Calculated properties

Calculations on the (10-10) surface plane of AuCu3Sn4 (P-3m1) (film thickness 7.2 Å) with r²SCAN yield an E_surf of 0.8 J/m².
With PBE, we obtain for the (010) surface plane of WMo (Cmmm) (film thickness 6.7 Å) (remark: doubtful: it includes the strain energy of another functional's geometry) an E_surf of 3.2 J/m².
Calculations on the (0001) surface of Sc2O3 (P-3m1) (5.5 Å film) with MACE-MPA-0 (machine-learned potential) yield an E_surf of 0.6 J/m².
Calculations on the (110) surface of HfCd (P4/nmm) (4.3 Å film) with r²SCAN+D3(BJ) yield an E_surf of 1.6 J/m².
With PBEsol, we obtain for the (001) surface plane of WMo2 (I4/mmm) (film thickness 4.7 Å) an E_surf of 3.8 J/m².
Calculations on the (110) surface of galena (PbS) (Fm-3m) (6.3 Å film) with SevenNet-l3i5 (machine-learned potential) yield an E_surf of 0.5 J/m².
With vdW-DF-cx, we obtain for the (110) surface of ZrPdSn (F-43m) (6.7 Å film) (remark: doubtful: it includes the strain energy of another functional's geometry) an E_surf of 2.0 J/m².
Calculations on the (110) surface plane of Hf2Pd (I4/mmm) (film thickness 11.5 Å) with PW91 (remark: doubtful: it includes the strain energy of another functional's geometry) yield an E_surf of 1.8 J/m².
With LDA, we obtain for the (100) surface plane of MgZn2Te3 (Imm2) (film thickness 10.9 Å) (remark: doubtful: it includes the strain energy of another functional's geometry) an E_surf of 0.4 J/m².
Calculations on the (001) surface plane of B1 lithium bromide (film thickness 10.8 Å) with LDA yield an E_surf of 0.2 J/m².
Calculations on the (11-20) surface plane of sodium tantalum oxide (R3c) (film thickness 5.5 Å) with CHGNet 0.3.0 (machine-learned potential) yield an E_surf of 0.7 J/m².
Calculations on the (001) surface plane of rock-salt yttrium monosulphide (film thickness 16.4 Å) with r²SCAN yield an E_surf of 0.7 J/m².
With PBE, we obtain for the (10-10) surface plane of titanium monoaluminide (P-3m1) (film thickness 5.1 Å) an E_surf of 1.4 J/m².
Calculations on the (110) surface plane of full-Heusler Co2MnSi (film thickness 5.9 Å) with PBEsol yield an E_surf of 2.5 J/m².
Calculations on the (001) surface of CoPd (C2/m) (4.4 Å film) with BLYP (remark: doubtful: it includes the strain energy of another functional's geometry) yield an E_surf of 1.2 J/m².
With PET-MAD-S 1.6 (machine-learned potential), we obtain for the (110) surface of L10 AuCu (P4/mmm) (16.0 Å film) an E_surf of 1.3 J/m².
Calculations on the (010) surface plane of C54 titanium disilicide (Fddd) (film thickness 6.1 Å) with MACE-MPA-0 (machine-learned potential) yield an E_surf of 2.0 J/m².
Calculations on the (10-10) surface plane of Ga5AlN6 (P31m) (film thickness 9.5 Å) with PBEsol+D3(BJ) (remark: doubtful: it includes the strain energy of another functional's geometry) yield an E_surf of 2.4 J/m².
With PBE, we obtain for the (100) surface of HfSnO4 (P-421m) (9.7 Å film) an E_surf of 1.2 J/m².
Calculations on the (11-20) surface plane of CdZnO2 (P3m1) (film thickness 13.5 Å) with PBEsol yield an E_surf of 0.7 J/m².
With LDA, we obtain for the (11-20) surface plane of VSiC2 (R3m) (film thickness 9.2 Å) (remark: doubtful: it includes the strain energy of another functional's geometry) an E_surf of 2.5 J/m².
Calculations on the (010) surface plane of NbWO4 (Cmmm) (film thickness 7.1 Å) with PET-OMAD-S (machine-learned potential) yield an E_surf of 1.1 J/m².
With PBEsol, we obtain for the (111) surface plane of GdPt3 (Pm-3m) (film thickness 11.8 Å) an E_surf of 1.8 J/m².
Calculations on the (010) surface plane of Ti2HfCN2 (Imm2) (film thickness 6.5 Å) with PBEsol yield an E_surf of 1.6 J/m².
Calculations on the (001) surface plane of HfWO4 (P2_1) (film thickness 10.4 Å) with PET-MAD-S 1.6 (machine-learned potential) yield an E_surf of 2.3 J/m².
Calculations on the (11-20) surface plane of Cs6O2ICl (P-6m2) (film thickness 8.1 Å) with MACE-MPA-0 (machine-learned potential) yield an E_surf of 0.1 J/m².
With PW91, we obtain for the (100) surface of rutile TiO2 (P42/mnm) (6.9 Å film) (remark: doubtful: it includes the strain energy of another functional's geometry) an E_surf of 0.7 J/m². In the lab, TiO2 (rutile, P42/mnm) shows a mean surface energy of 2.2 J/m² (anhydrous surface).
Calculations on the (0001) surface plane of D019 MoCo3 (film thickness 8.2 Å) with r²SCAN (remark: doubtful: it includes the strain energy of another functional's geometry) yield an E_surf of 2.7 J/m².
With r²SCAN, we obtain for the (110) surface plane of chalcopyrite magnesium silicon arsenide (film thickness 6.3 Å) (remark: doubtful: it includes the strain energy of another functional's geometry) an E_surf of 0.8 J/m².
Calculations on the (010) surface plane of tantalum(V) oxide (Pmmn) (film thickness 13.1 Å) with MACE-MPA-0 (machine-learned potential) (remark: doubtful) yield an E_surf of 0.7 J/m².
Calculations on the (001) surface plane of Ta2NbSi6 (C222) (film thickness 19.8 Å) with PBE yield an E_surf of 2.4 J/m².
With SevenNet-l3i5 (machine-learned potential), we obtain for the (10-10) surface plane of titanium(II) sulfide (P6_3/mmc) (film thickness 8.5 Å) an E_surf of 0.8 J/m².